First-principles data

calcite-type FeBO<sub>3</sub>, ferromagnetic
functional: HSE03
largest spin moment on one atom: 4.298 μB
expt.: FeBO3 (R-3c): ordered moment = 4.7 μB (for Fe, 77 K)

NbMo<sub>3</sub>Se<sub>8</sub> in Pmm2, orthorhombic, under uniaxial strain of -1.5% in the [001] direction
functional: PBE+D3(BJ)
density of states within about 0.4 eV of the Fermi level: 0.285 states/eV per atom
energy relative to the unstrained cell: 2.504 meV/atom
uniaxial stress, positive in tension: -2.529 GPa